Calculated properties

| compound | case | functional | remark | initial-state O 1s binding-energy shift (relative to its element's mean in the defect-free film) [eV] | initial-state O 1s binding-energy shift (relative to the same atom without the defect) [eV] |
|---|---|---|---|---|---|
| a-Ga-Zn-O (cation ratio Ga:Zn = 1:2) | O atom (bonded to 1 Ga and 3 Zn; 3.25 Å from the defect) at an O vacancy (charge 0; the missing O was bonded to 3 Ga; nearest metals Ga at 1.4 Å, Ga at 1.7 Å, Ga at 2.4 Å, Zn at 3.4 Å and Zn at 3.7 Å) | r2SCAN | not checked against measurements; a learned potential made the glass; includes a lasting rearrangement of the glass; with the core hole its sign may differ | 0.16 | -0.48 |
| In-Ga-Zn oxide (amorphous, 3:1:1 metal atomic ratio) | O atom (bonded to 3 In; 2.67 Å from the defect) at an O vacancy with one H 2.9 Å away (charge -1; as H on metal; the missing O was bonded to 2 In, 1 Ga and 1 Zn; the metals nearest to the vacant site are In at 1.4 Å, Ga at 1.7 Å, In at 2.5 Å, Zn at 2.5 Å and In at 3.6 Å) | r2SCAN | not checked against measurements; a learned potential made the glass; metals trap two of the electrons, and in HSE06 such forms are almost never as stable as charge +1; without the cell's charged background, about 0.2 eV higher per unit of positive charge; with the core hole its sign may differ | -0.26 | 0.23 |
| In-Ga-Zn oxide (amorphous, 2:1:3 metal atomic ratio) | O atom (bonded to 1 In and 2 Zn; 3.66 Å from the defect) at interstitial H (charge +1; as a hydroxyl; nearest metals Zn at 2.6 Å, Ga at 2.8 Å, In at 2.8 Å, In at 2.8 Å and Ga at 2.9 Å) | r2SCAN | not checked against measurements; a learned potential made the glass; includes a lasting rearrangement of the glass; without the cell's charged background, about 0.2 eV higher per unit of positive charge; with the core hole its sign may differ | -0.67 | -0.10 |
| a-In-Ga-O (cation ratio In:Ga = 1:1) | O atom (bonded to 1 In and 2 Ga; 3.76 Å from the defect) at interstitial H (charge +1; as a hydroxyl; nearest metals Ga at 2.4 Å, Ga at 2.7 Å, In at 2.8 Å, In at 2.8 Å and In at 2.8 Å) | r2SCAN | not checked against measurements; a learned potential made the glass; without the cell's charged background, about 0.2 eV higher per unit of positive charge; with the core hole its sign may differ | -0.22 | 0.04 |
| amorphous In-Ga oxide (In:Ga = 1:2) | O atom (bonded to 2 In and 2 Ga; to 1 In and 2 Ga without the defect; 3.64 Å from the defect) at an O vacancy holding one H (charge -1; as H on metal; the missing O was bonded to 2 In and 1 Ga; nearest metals In at 1.6 Å, Ga at 1.8 Å, In at 2.5 Å, Ga at 3.1 Å and Ga at 3.3 Å) | r2SCAN | not checked against measurements; a learned potential made the glass; metals trap two of the electrons, and in HSE06 such forms are almost never as stable as charge +1; without the cell's charged background, about 0.2 eV higher per unit of positive charge; with the core hole its sign may differ | 0.60 | 0.03 |
| amorphous InGaZnO4 (cooled at 3 K/ps) | O atom (bonded to 1 In, 1 Ga and 2 Zn; 3.83 Å from the defect) at an O vacancy with one H 2.1 Å away (charge -1; as H on metal; the missing O was bonded to 2 In, 1 Ga and 1 Zn; the metals nearest to the vacant site are In at 1.3 Å, In at 2.1 Å, Ga at 2.3 Å, Zn at 2.7 Å and Ga at 3.4 Å) | r2SCAN | not checked against measurements; a learned potential made the glass; metals trap two of the electrons, and in HSE06 such forms are almost never as stable as charge +1; without the cell's charged background, about 0.2 eV higher per unit of positive charge; with the core hole its sign may differ | 0.38 | 0.09 |
| In-Ga-Zn oxide (amorphous, 1:1:2 metal atomic ratio) | O atom (bonded to 2 Ga and 1 Zn; 2.90 Å from the defect) at an O vacancy (charge 0; the missing O was bonded to 2 Ga and 1 Zn; nearest metals Ga at 1.5 Å, Ga at 1.7 Å, Zn at 2.0 Å, Zn at 3.5 Å and Ga at 3.6 Å) | r2SCAN | not checked against measurements; a learned potential made the glass; with the core hole its sign may differ | 0.10 | 0.06 |
| In-Ga-Zn oxide (amorphous, 10:1:1 metal atomic ratio) | O atom (bonded to 2 In and 1 Ga; 2.94 Å from the defect) at interstitial H (charge -1; as a hydroxyl; nearest metals Ga at 2.7 Å, Zn at 2.7 Å, In at 2.8 Å, In at 3.0 Å and In at 3.2 Å) | r2SCAN | not checked against measurements; a learned potential made the glass; it may ionize in a larger cell; metals trap two of the electrons, and in HSE06 such forms are almost never as stable as charge +1; includes a lasting rearrangement of the glass; without the cell's charged background, about 0.2 eV higher per unit of positive charge; with the core hole its sign may differ | -0.20 | -0.28 |
| amorphous In-Ga oxide (In:Ga = 3:1) | O atom (bonded to 3 In and 1 Ga; 3.44 Å from the defect) at interstitial H (charge -1; as a hydroxyl; nearest metals Ga at 2.7 Å, Ga at 2.7 Å, In at 2.8 Å, In at 2.8 Å and Ga at 3.2 Å) | r2SCAN | not checked against measurements; a learned potential made the glass; metals trap two of the electrons, and in HSE06 such forms are almost never as stable as charge +1; includes a lasting rearrangement of the glass; without the cell's charged background, about 0.2 eV higher per unit of positive charge; with the core hole its sign may differ | -0.52 | -0.52 |
| In-Ga-Zn oxide (amorphous, 1:4:1 metal atomic ratio) | O atom (neighbours Ga at 1.79 Å (which has 4 O), In at 2.09 Å (5 O), In at 2.14 Å (4 O); 2.48 Å from the defect) at interstitial H (charge -1; as H on metal; nearest metals In at 1.9 Å, In at 2.1 Å, Ga at 2.8 Å, In at 3.0 Å and Ga at 3.0 Å) | r2SCAN | not checked against measurements; a learned potential made the glass; usually not the lowest form at this charge; without the cell's charged background, about 0.2 eV higher per unit of positive charge; with the core hole its sign may differ | -0.61 | -0.81 |
| In-Ga-Zn oxide (amorphous, 5:1:3 metal atomic ratio) | O atom (bonded to 3 In and 1 Zn; 3.27 Å from the defect) at interstitial H (charge -1; as a hydroxyl; nearest metals In at 2.3 Å, Zn at 2.5 Å, In at 2.5 Å, In at 2.7 Å and Zn at 3.0 Å) | r2SCAN | not checked against measurements; a learned potential made the glass; metals trap two of the electrons, and in HSE06 such forms are almost never as stable as charge +1; includes a lasting rearrangement of the glass; without the cell's charged background, about 0.2 eV higher per unit of positive charge; with the core hole its sign may differ | 0.75 | 0.11 |
| In-Ga-Zn oxide (amorphous, 1:2:1 metal atomic ratio) | O atom (bonded to 1 In, 2 Ga and 1 Zn; 3.70 Å from the defect) at an O vacancy holding one H (charge +1; as H on metal; the missing O was bonded to 2 Ga and 1 Zn; nearest metals Ga at 1.6 Å, Zn at 2.6 Å, Ga at 2.7 Å, Ga at 2.9 Å and Ga at 3.1 Å) | r2SCAN | not checked against measurements; a learned potential made the glass; without the cell's charged background, about 0.2 eV higher per unit of positive charge; with the core hole its sign may differ | 0.28 | 0.06 |
| a-In-Zn-O (cation ratio In:Zn = 5:1) | O atom (bonded to 4 In; 2.98 Å from the defect) at an O vacancy holding two H (charge +2; as one H on metal and a hydroxyl; the missing O was bonded to 3 In; nearest metals In at 2.0 Å, In at 2.3 Å, In at 2.7 Å, Zn at 2.8 Å and In at 3.5 Å) | r2SCAN | not checked against measurements; a learned potential made the glass; without the cell's charged background, about 0.2 eV higher per unit of positive charge; with the core hole its sign may differ | 0.26 | -0.03 |
| In-Ga-Zn oxide (amorphous, 2:3:1 metal atomic ratio) | O atom (bonded to 1 In and 2 Ga; 3.22 Å from the defect) at an O vacancy (charge 0; the missing O was bonded to 2 Ga and 1 Zn; nearest metals Ga at 0.9 Å, Ga at 2.0 Å, Zn at 2.2 Å, Zn at 2.9 Å and Ga at 3.2 Å) | r2SCAN | not checked against measurements; a learned potential made the glass; includes a lasting rearrangement of the glass; with the core hole its sign may differ | 0.07 | -0.33 |
| In-Ga-Zn oxide (amorphous, 4:1:1 metal atomic ratio) | O atom (bonded to 4 In; to 3 In without the defect; 3.75 Å from the defect) at interstitial H (charge +1; as a hydroxyl; nearest metals Ga at 2.7 Å, Ga at 2.7 Å, In at 2.8 Å, In at 2.8 Å and In at 3.0 Å) | r2SCAN | not checked against measurements; a learned potential made the glass; without the cell's charged background, about 0.2 eV higher per unit of positive charge; with the core hole its sign may differ | -0.15 | 0.38 |
| a-Ga-Zn-O (cation ratio Ga:Zn = 2:1) | O atom (bonded to 1 Ga and 3 Zn; 2.94 Å from the defect) at interstitial H (charge -1; as H on metal; nearest metals Ga at 1.6 Å, Ga at 2.7 Å, Zn at 3.0 Å, Zn at 3.0 Å and Ga at 3.1 Å) | r2SCAN | not checked against measurements; a learned potential made the glass; usually not the lowest form at this charge; without the cell's charged background, about 0.2 eV higher per unit of positive charge; with the core hole its sign may differ | 0.45 | -0.03 |
| amorphous In-Zn oxide (In:Zn = 2:1) | O atom (bonded to 3 In and 1 Zn; 3.52 Å from the defect) at an O vacancy (charge 0; the missing O was bonded to 3 In; nearest metals In at 1.6 Å, In at 2.0 Å, In at 2.1 Å, Zn at 3.6 Å and Zn at 3.6 Å) | r2SCAN | not checked against measurements; a learned potential made the glass; with the core hole its sign may differ | 0.46 | 0.16 |
| amorphous In-Ga-Zn oxide (In:Ga:Zn = 3:2:1) | O atom (bonded to 2 In and 1 Ga; 3.37 Å from the defect) at an O vacancy (charge 0; the missing O was bonded to 1 In, 2 Ga and 1 Zn; nearest metals In at 1.6 Å, Ga at 1.6 Å, Ga at 2.7 Å, Zn at 3.1 Å and Ga at 3.2 Å) | r2SCAN | not checked against measurements; a learned potential made the glass; the structure isn't a minimum in HSE06; with the core hole its sign may differ | -0.31 | -0.19 |
| a-In-Ga-O (cation ratio In:Ga = 2:1) | O atom (bonded to 2 In and 2 Ga; to 1 In and 2 Ga without the defect; 2.55 Å from the defect) at an O vacancy holding two H (charge 0; as two H on metals; the missing O was bonded to 2 In and 2 Ga; nearest metals Ga at 2.0 Å, Ga at 2.0 Å, In at 2.6 Å, In at 2.6 Å and Ga at 3.5 Å) | r2SCAN | not checked against measurements; a learned potential made the glass; with the core hole its sign may differ | 0.45 | 0.11 |
| amorphous Ga-Zn oxide (Ga:Zn = 5:1) | O atom (bonded to 2 Ga and 1 Zn; 1.94 Å from the defect) at interstitial H (charge -1; as a hydroxyl; nearest metals Ga at 2.5 Å, Zn at 2.5 Å, Ga at 2.6 Å, Ga at 2.7 Å and Ga at 2.9 Å) | r2SCAN | not checked against measurements; a learned potential made the glass; metals trap two of the electrons; without the cell's charged background, about 0.2 eV higher per unit of positive charge; with the core hole its sign may differ | 0.11 | 0.17 |
| amorphous Ga-Zn oxide (Ga:Zn = 1:1) | O atom (bonded to 2 Ga and 1 Zn; 2.67 Å from the defect) (the lower in shift of 2 such) at an O vacancy (charge 0; the missing O was bonded to 3 Ga; nearest metals Ga at 1.6 Å, Ga at 1.7 Å, Ga at 2.4 Å, Zn at 3.0 Å and Zn at 3.4 Å) | r2SCAN | not checked against measurements; a learned potential made the glass; with the core hole its sign may differ | 0.24 | 0.05 |
| a-In-Ga-O (cation ratio In:Ga = 1:5) | O atom (bonded to 1 In and 2 Ga; 3.82 Å from the defect) at interstitial H (charge -1; as H on metal; nearest metals Ga at 1.5 Å, Ga at 2.3 Å, Ga at 2.9 Å, Ga at 3.3 Å and In at 3.4 Å) | r2SCAN | not checked against measurements; a learned potential made the glass; usually not the lowest form at this charge; without the cell's charged background, about 0.2 eV higher per unit of positive charge; with the core hole its sign may differ | 0.38 | 0.09 |
| a-In-Zn-O (cation ratio In:Zn = 1:1) | O atom (bonded to 2 In and 2 Zn; 3.82 Å from the defect) at interstitial H (charge +1; as a hydroxyl; nearest metals Zn at 2.5 Å, Zn at 2.5 Å, In at 2.6 Å, Zn at 2.9 Å and Zn at 2.9 Å) | r2SCAN | not checked against measurements; a learned potential made the glass; without the cell's charged background, about 0.2 eV higher per unit of positive charge; with the core hole its sign may differ | 0.28 | 0.18 |
| amorphous In-Ga-Zn oxide (In:Ga:Zn = 1:3:2) | O atom (bonded to 2 Ga and 1 Zn; 3.48 Å from the defect) at an O vacancy holding one H (charge +1; as H on metal; the missing O was bonded to 2 Ga and 2 Zn; nearest metals Zn at 1.7 Å, Ga at 1.9 Å, Ga at 2.3 Å, Zn at 2.4 Å and Ga at 3.4 Å) | r2SCAN | not checked against measurements; a learned potential made the glass; without the cell's charged background, about 0.2 eV higher per unit of positive charge; with the core hole its sign may differ | 0.13 | 0.00 |